Computed values

Q: What does HSE06 give for oxygen vacancy near the a-ZrO2/a-Al2O3 interface (layer: amorphous Al2O3, distance from interface 2: 1.1 Å, bonded atoms: 2 Al + 1 Zr) (remark: one site in one model; a metastable level; a lower structure may be missing; this method missed its lab check; includes rebonding)?
A: The vertical transition level relative to the a-ZrO2 valence band maximum, q = +1 → +2 is 1.92 eV, the lattice relaxation energy following the vertical +1 → +2 transition is 2.28 eV and the mass-weighted atomic displacement on charge capture or emission, ΔQ (+2/+1) is 6.2 amu^½ Å.